Calculated properties

With G0W0 with spin-orbit coupling, we obtain for tetragonal Mg<sub>4</sub>Zn<sub>2</sub>As<sub>2</sub>Te<sub>3</sub> (I-4m2) a theoretical VBM–CBM gap of 1.3 eV. Calculations on monoclinic Cs<sub>2</sub>Cu<sub>2</sub>SnO<sub>4</sub> (C2/c) with HSE06 yield a theoretical VBM–CBM gap of 3.1 eV. With HSE06, we obtain for monoclinic Cd<sub>2</sub>Al<sub>6</sub>Te<sub>11</sub> (C2) a theoretical VBM–CBM gap of 2.4 eV. Calculations on tetragonal AgMgBeAlTe<sub>4</sub> (I-4) with HSE06 yield a theoretical VBM–CBM gap of 2.7 eV.